Calculated properties

With GGA-PBE, we obtain for SnPbSTe (space group Cm) a cell volume per atom of 30 Å3/atom.